First-principles data

formula & space group & system & theory & remark & result \\
\hline
cubic CsPbCl3 & Pm-3m & -3% biaxial strain in the (001) plane & DFT-PBEsol & - & conduction-band effective mass 0.23 m₀ \\
C6H12N2S4Sn & C2/c & - & rVV10 & doubtful & conduction-band effective mass 2.20 m₀ \\
NiY5Te4 & I4/m & - & DFT-r2SCAN & without LO-TO splitting & maximum zone-center phonon frequency (no LO-TO splitting) 198 cm^-1 \\
Ag2SrS2 & I4/mmm & - & DFT-r2SCAN & - & conduction-band effective mass 0.19 m₀ \\
wolframite WNiO4 & - & [010] axis strained uniaxially by +1.5% & DFT-PBEsol & - & conduction-band effective mass 0.86 m₀ \\
Li2UBa2S5 & C2/m & - & DFT-PBEsol & - & volume per atom 23.4 Å^3/atom \\
Ni3PdCo3Fe7 & P4mm & sheared by +3.6% between the [001] and [100] axes & BEEF-vdW & - & magnetization M 1.84 μ_B/atom \\
Cu2CoGeTe4 & I-42m & - & PET-OMat-S (machine-learned potential) & not the ground state & lowest optical phonon frequency at Γ (imaginary shown as negative) 48.90 cm^-1 \\